First-principles data

Crystal	Case	Method	Remark	Shortest bond length Co-Co [Å]	Longest bond length Co-Co [Å]	Shortest bond length Co-C (to the adsorbate) [Å]	Longest bond length Co-C (to the adsorbate) [Å]	Bond length Co-Mo (to the adsorbate) [Å]
adsorbate-free Co(0001)	surface Co atom (bonded to 9 Co, and to 2 C and Mo of the adsorbate; 0.1 Å above the adsorbate-free surface's top heavy atom) beside reacted Mo(CO)6 (split into C5MoO5 (on Co) and CO (on Co)), adsorption density 1.19 nm⁻²	r2SCAN+rVV10	other products may be lower	2.44	2.61	2.04	2.11	2.60